Calculated properties

With r2SCAN+D4, we obtain for Sb3 Zr1 (P2_1/m, no. 11) a formation energy of -0.44 eV/atom.

With derived from a search for surface states (r2SCAN), we obtain for Ag1 Ge1 H3 I3 P1 (Cc, no. 9) a share of the crystal's semilocal gap that the face keeps of 100 %.